Calculated properties

HSE06 predicts that manganese cadmium vanadium oxide (MnCdV₂O₇) (C2) (remark: not the ground state; doubtful: it includes the strain energy of another functional's geometry) has an energy of mixing from Mn2V2O7 and Cd2V2O7 in the C2/m structure of 16.47 meV/atom.